Calculated properties

r2SCAN+rVV10 predicts that a surface O atom (bonded to Sn, and to Si of the adsorbate; accepting an H bond from O; level with the adsorbate-free surface's top heavy atom) beside the adsorbed product of the step O-H* + Si2Cl6 → O-Si(SiCl3)Cl2* + HCl (SiCl3 = trichlorosilyl) on hydroxylated rutile SnO₂(110) with terminal OH groups at 4.7 per nm² and bridging OH groups at 4.7 per nm² (θ = 0.78 nm⁻²) (remark: the product may have lower forms) has a r(O-Sn) of 2.03 Å, an O–Si bond length to the adsorbate of 1.60 Å and a H-to-acceptor distance in the hydrogen bond received from oxygen of 2.05 Å.